intermediate in the aqueous cleavage of the Mo-O bond of MoO2(OH)-OMoO2OH (a cluster model of MoO3) by HF2⁻ with NH4⁺, 3 further explicit waters, etchant at 1 mol/L, its parts already together, a path on which the metal first binds the new group; at this point: with the bond whole and a new group other than water on the metal
functional: ωB97M-V/SMD//B3LYP-D4
Mo–O(leaving group) Wiberg bond index: 0.69
intrinsic atomic orbital partial charge on the central molybdenum atom: 1.95 e
IAO partial charge of the leaving oxygen atom: -0.83 e
Wiberg bond index of the newly formed Mo–F bond: 0.40

second transition state in the aqueous cleavage of the Mo-O bond of MoO2(OH)-OMoO2OH (a cluster model of MoO3) by HO2⁻ (keeping its O-O bond), 3 further explicit waters, etchant at 1 mol/L, a path on which the metal first binds the new group; at this point: H transfer
functional: ωB97M-V/SMD//B3LYP-D4
Mo–O(leaving group) Wiberg bond index: 0.59
intrinsic atomic orbital partial charge on the central molybdenum atom: 1.90 e
IAO partial charge of the leaving oxygen atom: -0.87 e

first intermediate in the aqueous cleavage of the Mo-O bond of MoO2(OH)-OMoO2OH (a cluster model of MoO3) by HF with H3O⁺, 3 further explicit waters, etchant at 1 mol/L, its parts already together, a path on which the metal first binds the new group; at this point: with the bond whole and a new group other than water on the metal
functional: ωB97M-V/SMD//B3LYP-D4
Mo–O(leaving group) Wiberg bond index: 0.70
intrinsic atomic orbital partial charge on the central molybdenum atom: 1.98 e
IAO partial charge of the leaving oxygen atom: -0.79 e
Wiberg bond index of the newly formed Mo–F bond: 0.52

first transition state in the aqueous cleavage of the Mo-O bond of MoO2(OH)-OMoO2OH (a cluster model of MoO3) by two HF, 3 further explicit waters, etchant at 1 mol/L, its parts already together, a path on which the metal first binds the new group; at this point: Mo-F forms
functional: ωB97M-V/SMD//B3LYP-D4
Mo–O(leaving group) Wiberg bond index: 0.80
intrinsic atomic orbital partial charge on the central molybdenum atom: 1.94 e
IAO partial charge of the leaving oxygen atom: -0.81 e
Mo-F Wiberg bond order (forming bond): 0.04

the transition state in the aqueous cleavage of the Mo-O bond of MoO2(OH)-OMoO2OH (a cluster model of MoO3) by water, 3 further explicit waters, in pure water, hydrolysis; at this point: Mo-O breaks
functional: ωB97M-V/SMD//B3LYP-D4
Mo–O(leaving group) Wiberg bond index: 0.07
intrinsic atomic orbital partial charge on the central molybdenum atom: 1.95 e
IAO partial charge of the leaving oxygen atom: -0.75 e